{"compound": "GeSe2", "space_group": "Pa-3", "method": "PET-MAD-S 1.6 (machine-learned potential)", "remark": "doubtful: it includes the strain energy of another functional's geometry", "energy relative to the P41212 structure [meV/atom]": 216.0}